Simulation summary

Sc3CuPt intermetallic in P2/m (superlattice period 1 + 1) was studied in PET-MAD-S 1.6 (machine-learned potential), where its volume equals 20.0 Å³/atom.
Within DFT-PBEsol, WPd2Cd intermetallic in R-3m is found to have a volume of 15.7 Å³/atom.